Calculated properties

Q: What does DFT-r2SCAN give for a Ga atom (bonded to 4 O; 3.79 Å from the defect) at interstitial H (charge -1; as a hydroxyl; nearest metals Zn at 2.5 Å, In at 2.7 Å, In at 2.7 Å, Zn at 3.1 Å and In at 3.3 Å) in a-InGaZnO4 at a low density of 5.24 g/cm³ (remark: such values missed their lab check; a learned potential made the glass; it may ionize in a larger cell; metals trap two of the electrons, and in HSE06 such forms are almost never as stable as charge +1; includes a lasting rearrangement of the glass)?
A: The ⁷¹Ga C_Q is 20.2 MHz and the quadrupolar asymmetry is 0.72.